First-principles data

When Cd₂OS (space group I4̄2d, #122) is calculated with r2SCAN, the ρ is 5.59 g/cm^3, the formation energy with respect to competing phases is 72 meV per atom and the cohesion energy is 2.95 eV/atom.

When Fe₅Ni₄ (space group I4/mmm, #139) is calculated with r2SCAN, the ρ is 8.45 g/cm^3, the formation energy with respect to competing phases is 9 meV per atom, the cohesion energy is 4.74 eV/atom and the N(EF) is 0.64 per eV per atom.

When WRu₆In₅ (space group Cmmm, #65) is calculated with r2SCAN, the ρ is 11.73 g/cm^3, the formation energy with respect to competing phases is 117 meV per atom, the cohesion energy is 4.85 eV/atom and the N(EF) is 0.45 per eV per atom.

When Gd₂₄YGa₇O₄₈ (space group Cm, #8) is calculated with r2SCAN, the ρ is 7.61 g/cm^3, the formation energy with respect to competing phases is 19 meV per atom and the cohesion energy is 6.59 eV/atom.

When La₃Tb (space group I4/mmm, #139) is calculated with r2SCAN, the ρ is 6.65 g/cm^3 and the N(EF) is 1.68 per eV per atom.

When CoNi₃Si₄ (space group Pm, #6) is calculated with PBEsol, the ρ is 6.16 g/cm^3, the formation energy with respect to competing phases is 13 meV per atom and the N(EF) is 0.26 per eV per atom.

We ran r2SCAN+rVV10 on cesium hexahydroperoxostannate (Cs₂SnO₁₂H₆) (space group P3̄, #147) and found that its ρ is 3.94 g/cm^3, its formation energy with respect to competing phases is 217 meV per atom and its cohesion energy is 3.39 eV/atom.

We ran r2SCAN on CaLaNiFeO6 (space group Pc) and found that its ρ is 5.90 g/cm^3, its formation energy with respect to competing phases is -6 meV per atom and its cohesion energy is 5.63 eV/atom.

We ran r2SCAN+rVV10 on calcite-type scandium borate (space group R3̄c, #167) and found that its ρ is 3.47 g/cm^3, its formation energy with respect to competing phases is -8 meV per atom and its cohesion energy is 7.13 eV/atom. In experiments on ScBO3 (R-3c), the density is 3.45 g/cm³ (calcite type).

We ran HSEsol on Cd8GeSi8Sb15 (space group C2) and found that its ρ is 5.42 g/cm^3 and its formation energy with respect to competing phases is 91 meV per atom.

When full-Heusler Co₂VSi is calculated with r2SCAN, the ρ is 7.33 g/cm^3, the formation energy with respect to competing phases is -59 meV per atom, the cohesion energy is 5.16 eV/atom and the N(EF) is 0.67 per eV per atom.

We ran r2SCAN on ThFe₄Co (space group P6̄m2, #187) and found that its ρ is 9.40 g/cm^3, its formation energy with respect to competing phases is 65 meV per atom, its cohesion energy is 4.91 eV/atom and its N(EF) is 0.62 per eV per atom.